Simulation summary

Crystal; Symmetry; System; experiment; Method; Remark; Result
Fr2MnI2Cl4; I4/mmm; -; -; HSEsol; doubtful: the cells may differ in a second way, such as a distortion that only some of them made, so their differences needn't come from the stated change; maximum site-projected spin moment 3.386 Bohr magnetons
TiPdGe; F-43m; (110) in-plane biaxial strain of -1.5%; -; PBEsol on HSE06 bands + spin-orbit coupling; -; "isotropic average of the electron mobility at T = 300 K 114.3 cm2/V·s; electron mobility (strain-plane average, 300 K) 106.7 cm2/V·s; μe at 300 K (⊥ strained plane) 129.6 cm2/V·s; p-type carrier mobility at 300 K (orientational average) 107.2 cm2/V·s; mean in-plane hole mobility at 300 K (plane of strain) 140.2 cm2/V·s; p-type carrier mobility at 300 K, perpendicular to the plane of applied strain 41.31 cm2/V·s"
RaTe; Fm-3m; -; -; DFT-PBEsol; -; atomic volume 45.6 Å3/atom
Zr2SnSe5Te; Cm; -; -; rVV10; -; calculated energy gap 0.00 eV
alpha-cristobalite SiO2; P41212; -1% biaxial strain in the (100) plane; -; DFT-PBEsol; -; lowest optical-branch frequency at the BZ center (negative for an imaginary mode) 44.20 cm⁻¹
In2Ga2AlAs5; Imm2; cell parameters taken from In2Ga2AlSb5; -; DFT-PBEsol; -; lowest optical-branch frequency at the BZ center (negative for an imaginary mode) 50.64 cm⁻¹
Fe4RuIrAl6; I4/mmm; -; -; PBEsol+SOC; -; net magnetization 0.25 μB/atom
MgSe2; Pnnm; -; -; DFT-r2SCAN; -; "ρ 4.343 g/cm³; average nearest-neighbor distance 2.488 Å; lattice parameter a 5.250 Å; cell length b 6.490 Å; lattice constant c 4.089 Å; average distance from the Se site to its 4 nearest neighbors 2.639 Å"
Co4CuAgAl4; Pm; -; -; HISS; doubtful: the cell isn't fully relaxed; atomic volume 13.8 Å3/atom
Be2CdZn2S5; R3m; (11-20) in-plane biaxial strain of +3%, no out-of-plane cell relaxation; -; DFT-r2SCAN; -; lowest optical-branch frequency at the BZ center (negative for an imaginary mode) 44.89 cm⁻¹
BeO; F-43m; +3% biaxial strain in the (001) plane; "unstrained BeO (P63mc): thermal conductivity = 210 W/(m K) (300 K); unstrained BeO (beryllia, P63mc): thermal conductivity = 260 W/(m K) (298 K); unstrained BeO (bromellite, P63mc): thermal conductivity = 370 W/(m K) (in the basal plane)"; PET-OMat-S (machine-learned potential); -; "lattice thermal conductivity at 300 K, averaged over x, y and z 277.6 W m-1 K-1; in-plane (⊥ c) lattice thermal conductivity at 300 K 282.0 W m-1 K-1; phonon thermal conductivity along the c-axis at 300 K 268.9 W m-1 K-1; orientation-averaged phonon thermal conductivity at 300 K for isotopically pure material 283.7 W m-1 K-1"
Rb2K2SeS; Pmn2_1; -; -; DFT-PBEsol; -; calculated energy gap 2.11 eV
V2MoN3; R32; -; -; DFT-PBEsol; -; bulk modulus K 369 GPa
Cr2Te3Se; P2_1; -; -; DFT-PBEsol; -; ΔEf -0.16 eV per atom
Sn2SiGe2; R3m; P = 6 GPa; -; r2SCAN+SOC; -; electronic DOS in a window of about ±0.2 eV centered on the Fermi energy 0.104 states/eV per atom
CdHgIn2F10; P-1; on the lattice of ZnHgIn2F10; -; DD-r2SCANH; -; calculated energy gap 6.92 eV